Au1 Te2 Y1 (R-3m, no. 166)
functional: DFT (r2SCAN)
minimum optical phonon frequency ω_min at the Γ point (imaginary modes negative): 43.06 1/cm
κ_l,avg (300 K): 1.777 W/m-K
300 K lattice thermal conductivity (LTC) transverse to the c axis: 1.477 W/m-K
c-axis lattice thermal conductivity at room temperature: 2.377 W/m-K
average κ_L at room temperature (isotopically pure): 1.782 W/m-K